* tetragonal Rh3MgLa2Si4 in P-4m2, tetragonal: r²SCAN absorption cross section per unit volume of a small sphere in water from 400 to 700 nm 22 μm²/μm³, absorption cross section per unit volume of a small sphere in water from 700 to 1350 nm 6.7 μm²/μm³
* hexagonal NiYP in P63/mmc, hexagonal: r²SCAN absorption cross section per unit volume of a small sphere in water from 400 to 700 nm 21 μm²/μm³, absorption cross section per unit volume of a small sphere in water from 700 to 1350 nm 8.0 μm²/μm³
* Mo2RhPt in Pmm2: r²SCAN absorption cross section per unit volume of a small sphere in water from 400 to 700 nm 6.8 μm²/μm³, absorption cross section per unit volume of a small sphere in water from 700 to 1350 nm 3.7 μm²/μm³
* orthorhombic AlRhYb in Pnma, orthorhombic: r²SCAN absorption cross section per unit volume of a small sphere in water from 400 to 700 nm 17 μm²/μm³, absorption cross section per unit volume of a small sphere in water from 700 to 1350 nm 4.9 μm²/μm³
* tetragonal CuIrSr2N in P4/mmm, tetragonal: r²SCAN absorption cross section per unit volume of a small sphere in water from 400 to 700 nm 22 μm²/μm³, absorption cross section per unit volume of a small sphere in water from 700 to 1350 nm 6.1 μm²/μm³
* tetragonal Cu2NbZrSi4 in P4mm, tetragonal: r²SCAN absorption cross section per unit volume of a small sphere in water from 400 to 700 nm 11 μm²/μm³, absorption cross section per unit volume of a small sphere in water from 700 to 1350 nm 3.5 μm²/μm³
* L21 SnZrPd2: r²SCAN absorption cross section per unit volume of a small sphere in water from 400 to 700 nm 13 μm²/μm³, absorption cross section per unit volume of a small sphere in water from 700 to 1350 nm 6.0 μm²/μm³
* orthorhombic Bi3PdCa in Amm2, orthorhombic: r2SCAN+rVV10 absorption cross section per unit volume of a small sphere in water from 400 to 700 nm 20 μm²/μm³, absorption cross section per unit volume of a small sphere in water from 700 to 1350 nm 3.5 μm²/μm³
* orthorhombic Mo14VTa in Cmmm, orthorhombic: r²SCAN absorption cross section per unit volume of a small sphere in water from 400 to 700 nm 9.4 μm²/μm³, absorption cross section per unit volume of a small sphere in water from 700 to 1350 nm 4.0 μm²/μm³
* LaCuAuIn in F-43m: r²SCAN absorption cross section per unit volume of a small sphere in water from 400 to 700 nm 27 μm²/μm³, absorption cross section per unit volume of a small sphere in water from 700 to 1350 nm 3.4 μm²/μm³
* monoclinic Ga5In2Zn4 in C2/m, monoclinic: r²SCAN absorption cross section per unit volume of a small sphere in water from 400 to 700 nm 5.9 μm²/μm³, absorption cross section per unit volume of a small sphere in water from 700 to 1350 nm 1.6 μm²/μm³
* hexagonal Al3Pd2Ca in P6/mmm, hexagonal: r²SCAN absorption cross section per unit volume of a small sphere in water from 400 to 700 nm 31 μm²/μm³, absorption cross section per unit volume of a small sphere in water from 700 to 1350 nm 4.2 μm²/μm³
* orthorhombic AgCa2Si3 in Fddd, orthorhombic: r²SCAN absorption cross section per unit volume of a small sphere in water from 400 to 700 nm 9.8 μm²/μm³, absorption cross section per unit volume of a small sphere in water from 700 to 1350 nm 5.8 μm²/μm³
* ZrTiSnC in P-3m1: r²SCAN absorption cross section per unit volume of a small sphere in water from 400 to 700 nm 13 μm²/μm³, absorption cross section per unit volume of a small sphere in water from 700 to 1350 nm 6.5 μm²/μm³
* rhombohedral Y8SiAs4S3 in R-3m, rhombohedral: r²SCAN absorption cross section per unit volume of a small sphere in water from 400 to 700 nm 13 μm²/μm³, absorption cross section per unit volume of a small sphere in water from 700 to 1350 nm 12 μm²/μm³
* Mg4Ni in I4/m: r²SCAN absorption cross section per unit volume of a small sphere in water from 400 to 700 nm 9.9 μm²/μm³, absorption cross section per unit volume of a small sphere in water from 700 to 1350 nm 3.9 μm²/μm³
* ZrRhCu2 in I-4m2: r²SCAN absorption cross section per unit volume of a small sphere in water from 400 to 700 nm 11 μm²/μm³, absorption cross section per unit volume of a small sphere in water from 700 to 1350 nm 3.2 μm²/μm³
* YAgZn11 in C2/m: r²SCAN absorption cross section per unit volume of a small sphere in water from 400 to 700 nm 11 μm²/μm³, absorption cross section per unit volume of a small sphere in water from 700 to 1350 nm 3.7 μm²/μm³
* TaMnFe4 in F-43m: r²SCAN absorption cross section per unit volume of a small sphere in water from 400 to 700 nm 13 μm²/μm³, absorption cross section per unit volume of a small sphere in water from 700 to 1350 nm 3.6 μm²/μm³
* orthorhombic Al8Ag3La3 in Immm, orthorhombic: r²SCAN absorption cross section per unit volume of a small sphere in water from 400 to 700 nm 12 μm²/μm³, absorption cross section per unit volume of a small sphere in water from 700 to 1350 nm 3.7 μm²/μm³
* hexagonal Al3Hf2Mg in P63/mmc, hexagonal: r²SCAN absorption cross section per unit volume of a small sphere in water from 400 to 700 nm 12 μm²/μm³, absorption cross section per unit volume of a small sphere in water from 700 to 1350 nm 4.1 μm²/μm³
* orthorhombic ordered TaW0.75Mo0.25 in Pmmm, orthorhombic: r²SCAN absorption cross section per unit volume of a small sphere in water from 400 to 700 nm 14 μm²/μm³, absorption cross section per unit volume of a small sphere in water from 700 to 1350 nm 4.4 μm²/μm³
* monoclinic ZnCu8Ni2 in C2/m, monoclinic: r²SCAN absorption cross section per unit volume of a small sphere in water from 400 to 700 nm 20 μm²/μm³, absorption cross section per unit volume of a small sphere in water from 700 to 1350 nm 4.6 μm²/μm³
* hexagonal vanadium diselenide in P63/mmc, hexagonal: r2SCAN+rVV10 absorption cross section per unit volume of a small sphere in water from 400 to 700 nm 12 μm²/μm³, absorption cross section per unit volume of a small sphere in water from 700 to 1350 nm 3.5 μm²/μm³